Formula	Symmetry	Case	Theory	Remark	Result	measured
BaH2S2	Cmc21	-	r2SCAN, of the electrons alone, at long wavelengths	-	birefringence 0.055; optical index n 1.889	-
Be(N3)Cl	P1	no spin	r2SCAN+rVV10	-	density ρ 1.94 g/cc; crystal binding energy relative to isolated atoms 4.37 eV/atom	-
CNV2	R-3m	-	r2SCAN meta-GGA	-	net magnetic moment μ 0.00 μ_B/atom	-
LiBaSb	Pnma	-	r2SCAN+rVV10, averaged at 300 K	-	⟨m_h*⟩ 0.51 m0	-
Na5S2Br	P3m1	-	r2SCAN+rVV10	-	atomic volume 25.9 Å3/atom	-
H4N2O3	Cmm2	-	optB86b-vdW	-	density ρ 1.66 g/cc; energy above the convex hull of competing phases 226 meV/atom	H4N2O3 (ammonia-niter, Pmmn): density = 1.725 g/cm³
stannous fluoride	Fdd2	-	r2SCAN meta-GGA	-	calculated electronic band gap 4.05 eV	-
epsilon-gallium selenide	-	-	r2SCAN+D4	-	net magnetic moment μ 0.00 μ_B/atom	-
ScTaO3F2	Pc	-	HSE06 hybrid DFT	-	calculated electronic band gap 4.44 eV	-
Ca3N3NbO	R3m	temperature: 600, bands: hse06, doping: 21	Boltzmann transport with scattering in proportion to the density of states (r2SCAN's bands fitted to HSE06's, with spin-orbit coupling)	-	Seebeck coefficient at 600 K and an electron concentration of 10²¹ cm⁻³ with a scattering rate proportional to the density of states -92 μV/K; thermopower at 600 K for hole doping of 10²¹ cm⁻³ in the DOS scattering model 52 μV/K	-
As2Cd2Pb	P-3m1	-	r2SCAN meta-GGA	-	net magnetic moment μ 0.00 μ_B/atom	-
Bi2GaO8Re	Amm2	-	r2SCAN meta-GGA	without LO-TO splitting	top zone-centre optical mode 993 1/cm	-